DFT results

Task: estimate the r2SCAN result for an O atom (bonded to 2 In, 1 Ga and 1 Zn; 3.92 Å from the defect) at an O vacancy holding one H (charge +1; as H on metal; the missing O was bonded to 1 In and 2 Ga; nearest metals Ga at 1.9 Å, Ga at 1.9 Å, In at 2.7 Å, Zn at 3.4 Å and In at 3.5 Å) in amorphous InGaZnO_x (In/Ga/Zn molar ratio 1/3/2) (remark: such values missed their lab check; a learned potential made the glass).
Answer: quadrupole coupling C_Q of ¹⁷O -2.58 MHz and field-gradient asymmetry η 0.54

Task: estimate the r2SCAN result for an O atom (bonded to 2 In and 1 Ga; to 2 In, 1 Ga and 1 Zn without the defect; 3.25 Å from the defect) at interstitial H (charge -1; as a hydroxyl; nearest metals Ga at 2.4 Å, In at 2.7 Å, Ga at 2.7 Å, In at 2.9 Å and Ga at 3.2 Å) in InGaZnO4 (amorphous, quench rate = 3 K/ps) (remark: such values missed their lab check; a learned potential made the glass; it may ionize in a larger cell; metals trap two of the electrons, and in HSE06 such forms are almost never as stable as charge +1).
Answer: quadrupole coupling C_Q of ¹⁷O 4.67 MHz and field-gradient asymmetry η 0.73

Q: What does r2SCAN give for an O atom (bonded to 1 In and 3 Zn at 1.94 to 2.22 Å) in amorphous InGaZnO_x (In/Ga/Zn molar ratio 1/1/2) (defect-free, melt-quenched sample 1) (remark: such values missed their lab check; a learned potential made the glass)?
A: The quadrupole coupling C_Q of ¹⁷O is -1.46 MHz and the field-gradient asymmetry η is 0.69.

Task: estimate the HSE06 on r2SCAN geometries result for an O atom (bonded to 1 In and 3 Zn; 3.96 Å from the defect) at an O vacancy holding one H (charge +1; as H on metal; the missing O was bonded to 4 Zn; nearest metals Zn at 1.8 Å, Zn at 1.8 Å, Zn at 2.4 Å, Zn at 2.9 Å and Zn at 3.1 Å) in a-InZnO (In:Zn = 1:5) (remark: such values missed their lab check; a learned potential made the glass).
Answer: quadrupole coupling C_Q of ¹⁷O 3.00 MHz

Q: What does HSE06 on r2SCAN geometries give for an O atom (bonded to 4 In at 2.10 to 2.31 Å) (the higher in coupling of 2 such) in a-InGaO (In:Ga = 3:1) (defect-free, melt-quenched sample 4) (remark: such values missed their lab check; a learned potential made the glass)?
A: The quadrupole coupling C_Q of ¹⁷O is -2.07 MHz.

Q: What does HSE06 on r2SCAN geometries give for an O atom (bonded to 3 In and 1 Zn at 2.00 to 2.19 Å) in amorphous InGaZnO_x (In/Ga/Zn molar ratio 3/1/2) (defect-free, melt-quenched sample 3) (remark: such values missed their lab check; a learned potential made the glass)?
A: The quadrupole coupling C_Q of ¹⁷O is -1.65 MHz.

Q: What does LAK on r2SCAN geometries give for an O atom (bonded to 3 In and 1 Zn; 3.78 Å from the defect) at an O vacancy (charge +2; the missing O was bonded to 4 In; nearest metals In at 2.1 Å, In at 2.2 Å, In at 2.6 Å, In at 2.9 Å and In at 3.5 Å) in amorphous InGaZnO_x (In/Ga/Zn molar ratio 2/1/1) (remark: such values missed their lab check; a learned potential made the glass)?
A: The quadrupole coupling C_Q of ¹⁷O is -3.09 MHz.

Task: estimate the r2SCAN result for an O atom (bonded to 3 Ga; 3.36 Å from the defect) at interstitial H (charge +1; as a hydroxyl; nearest metals Ga at 2.4 Å, Ga at 2.6 Å, Ga at 2.6 Å, Ga at 2.8 Å and Ga at 3.4 Å) in a-GaZnO (Ga:Zn = 5:1) (remark: such values missed their lab check; a learned potential made the glass; includes a lasting rearrangement of the glass).
Answer: quadrupole coupling C_Q of ¹⁷O 4.85 MHz and field-gradient asymmetry η 0.53

Task: estimate the r2SCAN result for an O atom (bonded to 1 In and 2 Ga; 2.70 Å from the defect) at interstitial H (charge -1; as a hydroxyl; nearest metals Ga at 2.4 Å, In at 2.5 Å, In at 2.8 Å, Ga at 2.9 Å and Ga at 3.0 Å) in a-InGaO (In:Ga = 1:2) (remark: such values missed their lab check; a learned potential made the glass; it may ionize in a larger cell; metals trap two of the electrons, and in HSE06 such forms are almost never as stable as charge +1).
Answer: quadrupole coupling C_Q of ¹⁷O 5.34 MHz and field-gradient asymmetry η 0.20

Q: What does r2SCAN give for an O atom (bonded to 2 In and 1 Ga; 2.92 Å from the defect) at an O vacancy holding one H (charge +1; as H on metal; the missing O was bonded to 3 In and 1 Ga; nearest metals In at 1.9 Å, In at 2.5 Å, In at 2.6 Å, Ga at 2.7 Å and Zn at 3.0 Å) in amorphous InGaZnO_x (In/Ga/Zn molar ratio 1/2/1) (remark: such values missed their lab check; a learned potential made the glass; includes a lasting rearrangement of the glass)?
A: The quadrupole coupling C_Q of ¹⁷O is 4.28 MHz and the field-gradient asymmetry η is 0.62.

Q: What does LAK on r2SCAN geometries give for an O atom (bonded to 3 In and 1 Ga; 2.51 Å from the defect) at interstitial H (charge -1; as H on metal; nearest metals In at 1.9 Å, In at 2.0 Å, Ga at 2.8 Å, Ga at 3.0 Å and In at 3.1 Å) in amorphous InGaZnO_x (In/Ga/Zn molar ratio 10/1/1) (remark: such values missed their lab check; a learned potential made the glass; usually not the lowest form at this charge; the sign means little, as η is near 1)?
A: The quadrupole coupling C_Q of ¹⁷O is 2.40 MHz.